Simulation summary

Task: estimate the DFT (r2SCAN) result for Ti23SbAl8C16 [P3m1, no. 156].
Answer: density of states within about 0.4 eV of the Fermi level 0.315 states/eV per atom

Task: estimate the rVV10 result for Se-site As (site 3 of 4) in ReTa3Se8 [Imm2, no. 44] (6.25% As-doped).
Answer: density of states within about 0.4 eV of the Fermi level 0.418 states/eV per atom

Q: What does DFT (r2SCAN) give for Pt-site Cu in L12 InPt3 (1/24 substitution)?
A: The density of states within about 0.4 eV of the Fermi level is 0.633 states/eV per atom.

Task: estimate the hybrid DFT (HSE06) result for Cu4AgPtNi2 [Pmm2, no. 25].
Answer: density of states within about 0.4 eV of the Fermi level 0.411 states/eV per atom and energy of mixing from Ni3AgCu4 and Pt3AgCu4 in the Pmm2 structure 67.68 meV/atom

Task: estimate the DFT (PBEsol) result for Ag-site Pb in InAgBa4 [P4/mmm, no. 123] (1/4 substitution).
Answer: density of states within about 0.4 eV of the Fermi level 0.935 states/eV per atom

Q: What does DFT (r2SCAN) give for a neutral Si-on-Ge antisite in Ni5GeSi [P4/mmm, no. 123] (supercell size: 28 atoms)?
A: The density of states within about 0.4 eV of the Fermi level is 0.447 states/eV per atom.

Task: estimate the DFT (PBEsol) result for SrRhO4 [C2/c].
Answer: density of states within about 0.4 eV of the Fermi level 0.723 states/eV per atom, spin polarisation near the Fermi level 6.93 % and largest spin moment on one atom 0.567 μB

Task: estimate the rMS-RPBEl result for Si-site Sb in Nb5Si3 [P6_3/mcm, no. 193] (1/12 substitution).
Answer: density of states within about 0.4 eV of the Fermi level 0.598 states/eV per atom

Q: What does AM05 give for Pt4WMo3 [Fmm2, no. 42]?
A: The density of states within about 0.4 eV of the Fermi level is 0.683 states/eV per atom.

Task: estimate the optB88-vdW result for NbMoCuAl3 [P63mc].
Answer: density of states within about 0.4 eV of the Fermi level 0.377 states/eV per atom

Task: estimate the DFT (LDA) result for Bi-site Mg in Ni2InBiO6 [R3, no. 146] (1/4 substitution).
Answer: density of states within about 0.4 eV of the Fermi level 0.417 states/eV per atom, spin polarisation near the Fermi level -8.19 %, net spin moment of the cell 6.66 μB and largest spin moment on one atom 1.110 μB

Q: What does AM05 give for a neutral Ba monovacancy in TaCaBa2O6 [C2/m, no. 12] (supercell size: 30 atoms)?
A: The density of states within about 0.4 eV of the Fermi level is 0.910 states/eV per atom.